Computed values

the reaction AlHF2* → AlF2* + H* on Pt(111)
functional: r2SCAN+rVV10//rev-vdW-DF2
remark: this method puts whole depositions too far uphill
reaction energy relative to isolated adsorbed species, without coadsorbate interactions: -1.82 eV

hydroxylated wurtzite ZnO(0001) slab with 5.6 bridging OH per square nanometre, etch step *Zn + *OH + HF(g) + H2O(g) → *Zn-F + H2O(g) + H2O(g) (HF turning OH into H2O, with H2O as the proton's relay), 1.08 nm² surface cell
functional: rev-vdW-DF2//r2SCAN+rVV10
remark: not checked against measurements; other bonds change too; the polar slab has an unscreened field
reaction energy from separated reactants to separated products: -0.27 eV
ΔE (separated reactants → adsorbed products): -2.64 eV

NiHCl* + H* → NiCl* + H2* on Al-terminated Ni2Al3(10-11)
functional: optB88-vdW//rev-vdW-DF2
remark: this method puts whole depositions too far uphill
reaction energy relative to isolated adsorbed species, without coadsorbate interactions: 0.80 eV

a-SiO2 with a free-OH surface coverage of 1.4 groups/nm², etch step (*O)2SiF2 + HF(g) → (*O)SiF3 + *OH (HF breaking the Si-O back bond, with a neighbouring group of the surface as the proton's relay; once the site has reacted with 1 HF), 1.45 nm² slab cell, reaction at the Si with starting bonds of 1.58 and 1.58 Å to F and 1.59 and 1.61 Å to O, of which the 1.61 Å one is cleaved
functional: RPBE//r2SCAN+rVV10
remark: not checked against measurements; one patch of a glass that a learned potential made; one site of one small amorphous model; other bonds change too; the surface is metastable, as it has a lower form
energy change on forming the product from the separated reactants: -0.66 eV